Task: estimate the PET-OMAD-S (machine-learned potential) result for Ga4HfSb4Sc2Zr (No. 107).
Answer: energy of mixing from HfSc3Ga4Sb4 and HfZr3Ga4Sb4 in the I4mm structure 21.09 meV/atom